Simulation summary

Q: What does Boltzmann transport at a constant relaxation time (r²SCAN's bands fitted to HSE06's, with spin-orbit coupling) give for tetragonal copper iodide (CuI) [P4/nmm, no. 129] (temperature: 300, bands: hse06, doping: 19)?
A: The p-type Seebeck coefficient S (10¹⁹ cm⁻³, 300 K, CRTA) is 201 uV/K, the conductivity effective mass m*_c for 10¹⁹ cm⁻³ p-type doping at 300 K is 0.50 m₀, the N_v*K* (p-type, 10¹⁹ cm⁻³, 300 K) is 0.90, the peak thermoelectric power factor (PF) for holes at 300 K with a constant relaxation time of 10 fs is 2.5 μW/(cm K²), the (S²σ)_max for hole doping along the highest-PF axis (CRTA, τ = 10 fs, T = 300 K) is 2.8 μW/(cm K²) and the peak σS² along the most favourable axis relative to σS² along the least favourable axis at equal p-type doping (300 K) is 1.4.

Q: What does Boltzmann transport at a constant relaxation time (r²SCAN's bands fitted to HSE06's, with spin-orbit coupling) give for rhombohedral Bi₂MgI₂ [R3̄m, no. 166] (temperature: 300, bands: hse06, doping: 19)?
A: The p-type Seebeck coefficient S (10¹⁹ cm⁻³, 300 K, CRTA) is 245 uV/K, the conductivity effective mass m*_c for 10¹⁹ cm⁻³ p-type doping at 300 K is 0.37 m₀, the N_v*K* (p-type, 10¹⁹ cm⁻³, 300 K) is 2.3, the peak thermoelectric power factor (PF) for holes at 300 K with a constant relaxation time of 10 fs is 5.4 μW/(cm K²), the (S²σ)_max for hole doping along the highest-PF axis (CRTA, τ = 10 fs, T = 300 K) is 7.3 μW/(cm K²) and the peak σS² along the most favourable axis relative to σS² along the least favourable axis at equal p-type doping (300 K) is 4.3.